Computed values

* bare RuO2(110), reaction H2 → H* + H*, 1.18 nm² cell, gas at 10 Pa: transition-state theory on rev-vdW-DF2//r2SCAN+rVV10 (remark: r2SCAN+rVV10 missed its lab check on barriers; its electronic state is in doubt; r2SCAN+rVV10's magnetism here may be an artefact) activation energy of the reaction from the adsorbed state, from the local Arrhenius slope at 250 °C 0.28 eV, log10 of the first-order rate constant for reaction of the adsorbed species, in s⁻¹, at 250 °C 9.7, log10 of the reverse rate constant in s⁻¹ at 250 °C 6.3, log10 of the forward turnover frequency in s⁻¹ at 250 °C, neglecting the reverse reaction 3.5